[r2SCAN+D3(BJ)] tetragonal AuCu2SiS4 (space group I-42m): volume = 18 A^3/atom
[r2SCAN] monoclinic InAl2P2As (space group Cm): volume = 23 A^3/atom
[HSE06] rhombohedral LaZnAsO (space group R-3m): volume = 20 A^3/atom
[HSE06] monoclinic HfTiGe2 (space group P2/m): volume = 17 A^3/atom